Computed values

1. Mo2W5C7 in P-6m2, hexagonal: r2SCAN average DOS within approximately ±0.4 eV of the Fermi level 0.168 states/eV per atom